First-principles data

At the r²SCAN level, CoNi (Pnma) shows a mean Bader basin volume (Co) of 10.4 Å³ and a mean Bader basin volume (Ni) of 10.8 Å³.
According to r²SCAN, Ag2RuF6 (C2/m) has an electron effective mass of 36.00 electron masses.
At the r²SCAN+rVV10 level, KCaRhCl6 (P-31c) shows an electron effective mass of 21.00 electron masses.
According to r²SCAN, ScAu2Sb (P4/mmm) has a volume of 19.9 Å³ per atom.